Calculated properties

compound; space group; case; method; result
ZrSnS2Se2; P2/m; Cl substituting for Se, under +3% of biaxial strain in the (100) plane (on the ordered crystal's own axes), 25% Cl; PBE+D3(BJ); "unit-cell edge length a 5.884 Å; length of lattice vector b 3.808 Å; lattice constant c 6.676 Å; average bond length at the dopant site (3 nearest neighbors) 2.785 Å; relative variation of the volume per atom 2.237 %"
CaFI(11-20) slab; P63/mmc, hexagonal; 5.5 Å thick; DFT (LDA); calculated bandgap 4.1 eV
InSbSeTe2; R3m, rhombohedral; freestanding sheet, 1L; r2SCAN+D3(BJ); "average nearest-neighbour interatomic distance 2.922 Å; distance between the outermost atomic planes 6.784 Å; unit-cell edge length a 4.182 Å"
W3NbS4Se4; Cm, monoclinic; freestanding sheet, 2 layers thick; DFT (LDA); work function 5.8 eV
ditantalum carbide(11-20) slab; R-3m, rhombohedral; 6.2 Å thick; DFT-PBEsol; work function 4.0 eV
PtIrGe2; Pmn21, orthorhombic; -; SCAN; DOS within ~0.4 eV of E_F 0.152 states/eV per atom
ordered Cs2Sb1.5AsP0.5; Cm, monoclinic; -; PET-OMat-S (machine-learned potential); "ω_max(Γ) of the simulation cell 384.5 cm-1; excess enthalpy over a mechanical mixture of Cm Cs4Sb3P3 and Cm Cs4Sb3As3 -2.203 meV/atom"
Ti3TaSi4; Pmmm, orthorhombic; Nb_{Ta}, 1 out of 4; PET-OMat-S (machine-learned potential); substitutional energy -0.2 eV